Calculated properties

compound  symmetry  system  theory  remark  result
CaKAt$_{3}$  P6$_{3}$/mmc  -  PET-MAD-S 1.6 (machine-learned potential)  -  elastic constant C11 21.15 GPa; elastic constant C12 6.28 GPa; elastic constant C13 3.26 GPa; elastic constant C33 19.95 GPa; elastic constant C44 -1.28 GPa
Fe5Si  Cmmm  -  r²SCAN+rVV10  -  net magnetic moment 2.1 μB per atom
ScTiCo4  F-43m  -  SevenNet-0 (machine-learned potential)  without LO-TO splitting  highest zone-center phonon frequency 380 cm⁻¹
ordered Rb$_{0.5}$K$_{0.5}$TlAu$_{2}$Te$_{2}$  C2/m  -  HSE  doubtful: it includes the strain energy of another functional's geometry  energy of mixing from KTlAu2Te2 and RbTlAu2Te2 in the P-3m1 structure 1.338 meV/atom
Co$_{3}$Ta$_{4}$  P6/mmm  -  vdW-DF-C09  -  volume 14 Å³ per atom
Ta3Ni  P4/mmm  -  PET-OMat-S (machine-learned potential)  -  elastic constant C44 50.64 GPa; Poisson's ratio (Hill average) 0.394; longitudinal speed of sound in a polycrystal 4.062 km/s; transverse speed of sound in a polycrystal 1.696 km/s; elastic Debye temperature 224.9 K
Cu$_{6}$MoTi  P4/mmm  -  PET-OMat-S (machine-learned potential)  without LO-TO splitting  highest zone-center phonon frequency 276 cm⁻¹
WMgSe$_{4}$  P2/c  -  LDA  without LO-TO splitting  highest zone-center phonon frequency 276 cm⁻¹
Mg$_{2}$NBr  R3m  -  r²SCAN  -  mean electron effective mass 0.22 electron masses
NiSc$_{2}$Mg$_{2}$  I4/mmm  -  HSE  -  elastic constant C33 70.14 GPa; elastic constant C44 48.71 GPa; Poisson's ratio (Hill average) 0.248; longitudinal speed of sound in a polycrystal 5.809 km/s; transverse speed of sound in a polycrystal 3.364 km/s; elastic Debye temperature 408.9 K
SnGaInZnN$_{4}$  Pm  -  HSE  -  formation energy 0.0 eV per atom
CoPdAg2In  P3m1  +1.6% biaxial strain in the (0001) plane  r²SCAN+rVV10  -  calculated band gap 0.0 eV
CaPbF4  P4/mmm  -  GGA-PBEsol  -  volume 15 Å³ per atom
Al$_{2}$GaIn$_{3}$Sb$_{6}$  P3m1  -  r²SCAN  -  formation energy -0.2 eV per atom
In$_{3}$Ti$_{2}$La  P4/mmm  -  r²SCAN  -  density 6.968 g/cm³; mean distance to the nearest neighbour 3.030 Å; lattice constant a 3.561 Å; lattice constant c 10.89 Å; mean distance from the Ti site to its 14 nearest neighbours 3.205 Å
ZnMgSr  P4/nmm  -  rev-vdW-DF2  -  formation energy -0.2 eV per atom